First-principles data

crystal; space group; theory; remark; result
Cl2HfSe2; P-1; PET-OMAD-S+D3(BJ) (machine-learned potential); -; bulk modulus B 32 GPa
Li3PTe4; P-43m; PBEsol; without LO-TO splitting; highest optical phonon frequency at Γ 383 1/cm
PtSc3Zn2; P-3m1; PBEsol; -; bulk modulus B 105 GPa
Cd3Hg2S4Se; R3m; Stillinger-Weber (force field); -; average volume per atom 25.5 A^3/atom